First-principles data

With r²SCAN, we obtain for an O atom (bonded to 2 Ga and 1 Zn; 3.01 Å from the defect) at interstitial H (charge -1; as H on metal; nearest metals Ga at 1.6 Å, Zn at 2.1 Å, Ga at 3.2 Å, Zn at 3.4 Å and In at 3.7 Å) in amorphous InGaZnO4 of low density (4.75 g/cm³) (remark: such values missed their lab check; a learned potential made the glass; usually not the lowest form at this charge; the sign means little, as η is near 1) a quadrupole coupling C_Q of ¹⁷O of 3.69 MHz and a field-gradient asymmetry η of 0.91.